{"formula": "reaction Co(EtCp)2* + H* → Co(EtCp)* + EtCpH* on Al/Co-terminated CoAl(110)", "case": "EtCpH: 1-ethylcyclopentadiene", "xc": "RPBE//rev-vdW-DF2", "remark": "this method puts whole depositions too far uphill", "reaction energy (each species adsorbed separately) [eV]": -0.87}
{"formula": "the gas-phase dissociative ionization e⁻ + BMe2(OtBu) → BMe(OtBu) + CH3⁺ + 2 e⁻", "xc": "r2SCAN-D4//ωB97X-D3(BJ)", "remark": "not checked against measurements", "thermochemical threshold energy at 0 K [eV]": 14.03}
{"formula": "gaseous Zn(SiH3)2⁻", "case": "doublet, anion of: bis(silyl)zinc", "xc": "ωB97X-D3(BJ)", "zero-point energy [eV]": 1.272}
{"formula": "gaseous SnH3Br", "case": "name: bromotrihydridotin", "xc": "ωB97M-V//ωB97X-D3(BJ)", "remark": "not checked against measurements", "vertical ionization energy [eV]": 10.36, "adiabatic ionization energy [eV]": 9.96, "adiabatic electron affinity [eV]": 0.71, "anion vertical detachment energy [eV]": 2.24}
{"formula": "reaction CH2N* → CH2* + N* on Si-terminated ZrSi2(021) (axes c < a < b)", "xc": "harmonic transition-state theory on rev-vdW-DF2", "remark": "this method missed its lab check on barriers", "log10 of the forward rate constant in s⁻¹ (200 °C)": 4.8, "log10 of the forward rate constant in s⁻¹ (300 °C)": 6.3, "log10 of the forward rate constant in s⁻¹ (400 °C)": 7.3, "log10 of the backward rate constant in s⁻¹ (300 °C, per site at unit coverages)": 1.0}
{"formula": "amorphous gallium zinc oxide with an atomic Ga:Zn ratio of 1:2", "case": "O atom (neighbours Zn at 1.90 Å (which has 4 O), Zn at 1.92 Å (4 O), Zn at 1.95 Å (3 O), Zn at 2.07 Å (4 O); 3.65 Å from the defect) at an O vacancy holding one H (charge 0; as H on metal; the missing O was bonded to 1 Ga and 3 Zn; nearest metals Ga at 1.8 Å, Zn at 2.1 Å, Zn at 2.2 Å, Zn at 3.0 Å and Ga at 3.3 Å)", "xc": "r2SCAN", "remark": "a learned potential made the glass; this form is never the stable one in HSE06", "net s spin on the atom (in its PAW sphere) [electrons]": 0.004, "net p spin on the atom (in its PAW sphere) [electrons]": 0.041}
{"formula": "wurtzite GaN doped with 25% Sc on the cation sites", "case": "(0001) film at +3% biaxial strain, one quasi-random Ga36Sc12N48 cell, uniform polarization reversal through the layered hexagonal structure", "xc": "r2SCAN+rVV10", "volume per cation site (at the transition state) [Å³]": 22.85, "c/a ratio (at the transition state)": 1.385, "theoretical band gap (at the transition state) [eV]": 2.1}
{"formula": "GaSb", "case": "Ge(Sb) defect, charge -1, no free-carrier scattering", "xc": "HSE06 (partly with r2SCAN force constants) + T-matrix and Boltzmann transport", "remark": "the same calculation in r2SCAN missed its lab check on dopants that give free carriers; the defect's scattering is probably a little low", "lattice thermal conductivity at 300 K (1e17 defects/cm³) [W/(m K)]": 40.8, "lattice thermal conductivity at 300 K (1e18 defects/cm³) [W/(m K)]": 40.7, "lattice thermal conductivity at 300 K (1e19 defects/cm³) [W/(m K)]": 40.1, "lattice thermal conductivity at 300 K (1e20 defects/cm³) [W/(m K)]": 35.3, "lattice thermal conductivity at 300 K (1e21 defects/cm³) [W/(m K)]": 20.0}
{"formula": "ordinary In–O bond in the vicinity of the interface of amorphous Al2O3 on amorphous In3GaZn2O8", "case": "1.7 Å into the amorphous In3GaZn2O8 from interface 1, total charge 0, reaction: among the atoms of In-O + HF, a step that breaks In-O, Zn-O, O-Al and O-H and forms Ga-F, In-O, In-O and O-H", "xc": "HISS", "remark": "one path at one site in one model; a more direct path may be much lower; not checked against measurements", "forward barrier [eV]": 0.58, "reverse barrier [eV]": 1.60}
{"formula": "hydroxylated (101) surface of α-cristobalite SiO2, 4.9 OH nm⁻², all single silanols", "case": "reaction O-SiMe3* + Sn(NMe2)4 → O-Sn(NMe2)3* + SiMe3(NMe2) (inhibitor's displacement; following O-H* + SiMe3(NMe2) → O-SiMe3* + HNMe2; the grafted Si is bonded to one O of the surface), 1.63 nm² cell", "xc": "ωB97M-V//r2SCAN+rVV10", "remark": "not checked against measurements; a lower path may exist; includes a rearrangement after desorption", "overall barrier (largest rise from any state to a later one, desorption included) [eV]": 2.20}
{"formula": "wurtzite BeO", "sg": "P63mc", "case": "interstitial H next to interstitial H, in its lowest form at each charge", "xc": "HSE06", "remark": "the pair may not be bound; not checked against measurements", "change in formation energy at a hydrostatic volume change of -1.5% (charge +2, Fermi level at the valence band top) [meV]": 190, "change in formation energy at a hydrostatic volume change of +1.5% (charge +2, Fermi level at the valence band top) [meV]": -192, "change in formation energy at -2% biaxial strain in the (001) plane (charge +2, Fermi level at the valence band top) [meV]": 361, "change in formation energy at +2% biaxial strain in the (001) plane (charge +2, Fermi level at the valence band top) [meV]": -141, "change in formation energy at -1% strain under uniaxial stress along [100] in the most favourable orientation (charge +2, Fermi level at the valence band top) [meV]": 49, "change in formation energy at +1% strain under uniaxial stress along [100] in the most favourable orientation (charge +2, Fermi level at the valence band top) [meV]": -36}
{"formula": "the gas-phase reaction Bi(SiMe3)Cl2 → BiCl2 + SiMe3", "xc": "CCSD(T)//PBE0-D3(BJ)", "remark": "not checked against measurements", "bond dissociation enthalpy at 298 K [kJ/mol]": 228.4}
{"formula": "free-standing (001) slab of antipolar orthorhombic (Pbca) ZrO2 with 6 cation layers", "case": "indexed on a 10.1 × 5.3 × 5.1 Å cell, with 5 H2O taken up on each face per 53 Å² cell", "xc": "r2SCAN+rVV10", "remark": "the same calculation in HSE06 missed its lab check; some molecules are loosely bound and turn easily; sensitive to the arrangement of H; the k-mesh can miss a band edge", "ionisation energy (from the bulk band edge, face with the higher vacuum level) [eV]": 6.60, "ionisation energy (from the bulk band edge, face with the lower vacuum level) [eV]": 5.56}
{"formula": "amorphous InGaZnO4 quenched at 270 K/ps", "case": "O atom (bonded to 2 In and 1 Zn; 2.85 Å from the defect) at interstitial H (charge +1; as a hydroxyl; nearest metals Zn at 2.6 Å, Zn at 2.6 Å, Zn at 2.7 Å, In at 2.9 Å and Ga at 3.1 Å)", "xc": "r2SCAN", "remark": "not checked against measurements; a learned potential made the glass; without the cell's charged background, about 0.2 eV higher per unit of positive charge; with the core hole its sign may differ", "initial-state O 1s binding-energy shift (relative to its element's mean in the defect-free film) [eV]": -0.38, "initial-state O 1s binding-energy shift (relative to the same atom without the defect) [eV]": 0.11}
{"formula": "Pt_2 cluster supported on a MoS2 monolayer", "case": "lowest form found, unreacted with the surface", "xc": "PBEsol", "remark": "the same calculation in r2SCAN+rVV10 missed its lab check", "binding energy per atom against isolated adatoms (positive if bound) [eV]": 0.16, "energy to detach one atom as an isolated adatom [eV]": 0.32, "energy per atom relative to the bulk metal [eV]": 2.65}
{"formula": "gaseous GeH3(OtBu)", "case": "name: (tert-butoxy)germane", "xc": "ωB97M-V//ωB97X-D3(BJ)", "remark": "not checked against measurements; the ion is at best metastable", "adiabatic electron affinity [eV]": -0.66, "anion vertical detachment energy [eV]": 1.20}
{"formula": "amorphous Al2O3 with 7.2 OH per nm²", "case": "full inhibitor layer of HCOOH (bound by HCOOH + OH* → CHO2* + H2O), 1.11 nm² cell, 4.5 molecules per nm²", "xc": "r2SCAN+rVV10", "remark": "one patch of a glass that a learned potential made; sensitive to the site; the slab has a lower form", "mean length of the O-Al bonds to the surface [Å]": 1.92, "mean length of the C-Al bonds to the surface [Å]": 2.37, "mean Bader charge of a molecule's largest adsorbed fragment [e]": -0.87, "change in the cell's dipole moment from the uninhibited surface (positive if its positive end points outward) [e Å]": 0.00}
{"formula": "4H-SiC", "sg": "P63mc", "case": "interstitial C, 4H polytype, charge -2, on the C site with 4 Si at 1.89 Å", "xc": "r2SCAN", "remark": "such values missed their lab check; the frozen core may make Si's shifts 10 to 20% too large", "initial-state Si 2p binding-energy shift from the perfect crystal (one atom 3.4 Å from the defect's centre) [eV]": -0.55}
{"formula": "reaction SbHF(g) + e⁻ → SbH(g) + F⁻(g)", "xc": "B2GP-PLYP-D3(BJ)//ωB97X-D3(BJ)", "remark": "not checked against measurements", "thermochemical threshold energy at 0 K [eV]": 0.82}
{"formula": "Si", "case": "Au(i) defect, charge +1, no free-carrier scattering, 1e20 defects/cm³", "xc": "HSE06 (partly with r2SCAN force constants) + T-matrix and Boltzmann transport", "remark": "the same calculation in r2SCAN missed its lab check on dopants that give free carriers; from a small supercell, whose images affect the defect strongly; rough, as an atom is too loosely held to be harmonic", "lattice thermal conductivity at 300 K (free paths limited by boundaries to 20 nm) [W/(m K)]": 12.4, "lattice thermal conductivity at 300 K (free paths limited by boundaries to 100 nm) [W/(m K)]": 22.1, "lattice thermal conductivity at 300 K (free paths limited by boundaries to 1000 nm) [W/(m K)]": 30.6}
{"formula": "free pair of neutral zirconium and mercury atoms", "case": "lowest electronic state found, relative to the separate atoms", "xc": "scalar-relativistic LDA", "remark": "not checked against measurements", "interaction energy (0.8 Å apart) [eV]": 700.6, "interaction energy (0.9 Å apart) [eV]": 425.6, "interaction energy (1 Å apart) [eV]": 264.8, "interaction energy (1.1 Å apart) [eV]": 168.5, "interaction energy (1.2 Å apart) [eV]": 109.2, "interaction energy (1.3 Å apart) [eV]": 71.78}
{"formula": "wurtzite GaN", "sg": "P63mc", "case": "Bi on Ga's site, neutral", "xc": "r2SCAN", "displacement of Bi from the lattice site [Å]": 0.02}
{"formula": "gas-phase dissociation YCl2(OiPr) → YCl2 + OiPr", "xc": "PBE0-D3(BJ)//ωB97X-D3(BJ)", "remark": "not checked against measurements", "bond dissociation energy at 0 K [eV]": 4.93}
{"formula": "wurtzite CoO(0001) with 5.7 bridging OH per nm² (a model of cobalt's native oxide)", "case": "bis(ethylcyclopentadienyl)ruthenium adsorbed on a full inhibitor layer of butanethiol (bound by BuSH + OH* → C4H9S* + H2O; 5.7 per nm²), less one molecule per cell,, 1.40 nm² cell", "xc": "rev-vdW-DF2//r2SCAN+rVV10", "remark": "not checked against measurements; this method nearly closes the oxide's gap", "molecular adsorption energy (negative if bound) [eV]": -0.52}